Simulation summary

r2SCAN predicts that SrLa2C [P-3m1, #164] has an absolute value of eQV_zz/h at the lanthanum nucleus of 20.8 MHz, a highest La NQR frequency of 4.46 MHz and a main component Vzz of the EFG tensor at C of 0.25 ×10²¹ V/m².
r2SCAN predicts that Li3Ca2IrO6 [C2/m, #12] has an absolute value of eQV_zz/h at the iridium nucleus of 390 MHz and a highest Ir NQR frequency of 197 MHz.